formula	space group	system	lab value	method	result
Ga5Co6Fe	#164	-	-	r2SCAN	density 9.06 g/cm³; energy above competing phases 11 meV/atom; cohesive energy 4.13 eV/atom; states at Fermi level 0.24 per eV per atom
Mg2SrAs2	#164	-	-	r2SCAN	density 3.81 g/cm³; energy above competing phases -126 meV/atom; cohesive energy 3.35 eV/atom
CuSb3	#166	-	-	r²SCAN+rVV10	density 7.50 g/cm³; energy above competing phases 123 meV/atom; cohesive energy 3.01 eV/atom; states at Fermi level 0.46 per eV per atom
In3ZnEu	#107	-	-	r²SCAN+rVV10	density 7.58 g/cm³; energy above competing phases 6 meV/atom; cohesive energy 2.83 eV/atom; states at Fermi level 0.34 per eV per atom
VMg2BiO6	#63	-	density 5.093 g/cm³ (single crystal, calculated from X-ray cell, single-crystal X-ray diffraction)	r2SCAN	density 5.07 g/cm³; energy above competing phases 6 meV/atom; cohesive energy 5.22 eV/atom
Al8Ti24C31	#123	ISPIN = 1	-	r2SCAN	density 4.47 g/cm³; cohesive energy 6.57 eV/atom; states at Fermi level 0.241 per eV per atom
Hf15AgGe16	Cm	-	-	r2SCAN	density 11.22 g/cm³; energy above competing phases 60 meV/atom; cohesive energy 5.60 eV/atom; states at Fermi level 0.28 per eV per atom
RhBe8Cd31Te40	#1	-	-	r²SCAN+rVV10	density 5.78 g/cm³; energy above competing phases 37 meV/atom; cohesive energy 2.70 eV/atom; states at Fermi level 0.00 per eV per atom
Mo4Sr7O19	#12	-	-	r2SCAN	density 5.48 g/cm³; energy above competing phases 13 meV/atom; cohesive energy 5.78 eV/atom
GaGeTe	R-3m	-	density 5.3 g/cm³ (rhombohedral, directly measured, below X-ray density)	r²SCAN+rVV10	density 5.38 g/cm³; energy above competing phases -3 meV/atom; cohesive energy 3.47 eV/atom
ZrHf5C4	#12	-	-	r2SCAN	density 11.41 g/cm³; energy above competing phases 78 meV/atom; cohesive energy 7.68 eV/atom; states at Fermi level 0.59 per eV per atom
Sc3Au5	P4/mmm	-	-	r2SCAN	density 12.50 g/cm³; energy above competing phases 9 meV/atom; cohesive energy 4.51 eV/atom; states at Fermi level 0.45 per eV per atom
ScIn2Te4	R-3m	-	-	rev-vdW-DF2	density 5.45 g/cm³; energy above competing phases 62 meV/atom; states at Fermi level 0.48 per eV per atom
Mn2K3O8	#166	-	-	r²SCAN+U	density 2.95 g/cm³; energy above competing phases 43 meV/atom; states at Fermi level 0.29 per eV per atom
In5Y3	#63	-	-	r²SCAN+rVV10	density 6.87 g/cm³; energy above competing phases -28 meV/atom; cohesive energy 3.92 eV/atom; states at Fermi level 0.48 per eV per atom
Ca4Ti3SnSi4O20	P-1	-	-	HSE06	density 3.79 g/cm³; energy above competing phases 2 meV/atom